Simulation summary

According to r²SCAN+rVV10, C12H14N2OS (space group P-1) has a ΔE_hull of 157 meV/atom, an energy of cohesion of 4.82 eV/atom and a crystallographic density Dx of 1.41 g/cm^3.

At the DFT-r2SCAN level, SrCaZn10 (space group Pmmm) shows an orbital-resolved DOS at EF for Sr 4d (eV⁻¹ per Sr atom) of 0.74, an orbital-resolved DOS at EF for Ca 3d (eV⁻¹ per Ca atom) of 0.55 and an orbital-resolved DOS at EF for Zn 3d (eV⁻¹ per Zn atom) of 0.007.

According to r²SCAN + SOC, F6InTlZn (space group Imma) has a spin-splitting energy ΔE (VB) of 0.00 meV, a valence-band spin-splitting strength αv of 0.00 eV Å, a magnitude of the conduction-band spin splitting of 0.00 meV and a conduction-band spin-splitting constant α of 0.00 eV Å.

According to r²SCAN+rVV10, La3Sb5Zr (space group P63/mcm) has a magnitude of the Zr quadrupole coupling constant of 28.1 MHz and a position of the highest-frequency peak in the zirconium NQR spectrum of 8.43 MHz.

At the DFT-r2SCAN level, B2Cr2Sc (space group I4/mmm) shows a Drude plasma energy ħΩ_p of 4.40 eV, a root mean square (RMS) electron velocity on the Fermi surface of 6.19 ×10⁵ m/s, a resistivity–mean free path product (ρλ) of 15.9 ×10⁻¹⁶ Ω m², a minimum plasma frequency of 3.41 eV, a ħω_p (max) of 4.82 eV and a ρλ product along the best axis of 13.4 ×10⁻¹⁶ Ω m².

According to r²SCAN+rVV10, AgBiCl6Cs2 double perovskite has an electric field gradient Vzz at Cs of 0.00 ×10²¹ V/m², an electric field gradient Vzz at Ag of 0.00 ×10²¹ V/m², an electric field gradient Vzz at Bi of 0.00 ×10²¹ V/m², an electric field gradient Vzz at Cl of 11.7 ×10²¹ V/m², an EFG asymmetry parameter η at the Cl site of 0.00 and a magnitude of the Cl quadrupole coupling constant of 23.2 MHz.

According to r²SCAN+U, Mn2NbO12V3 (space group P1) has a G of 48.4 GPa, a Young modulus of 124 GPa, a Poisson's ratio ν of 0.28, a crystallographic density Dx of 4.34 g/cm^3, an incompressibility K of 84.0 GPa and a universal elastic anisotropy index of 0.85.

According to DFT-r2SCAN, La4Co3RuSi4 (space group P-4m2) has a Drude plasma energy ħΩ_p of 1.94 eV, a root mean square (RMS) electron velocity on the Fermi surface of 2.97 ×10⁵ m/s, a resistivity–mean free path product (ρλ) of 42.0 ×10⁻¹⁶ Ω m², a minimum plasma frequency of 1.60 eV, a ħω_p (max) of 2.09 eV and a ρλ product along the best axis of 35.3 ×10⁻¹⁶ Ω m².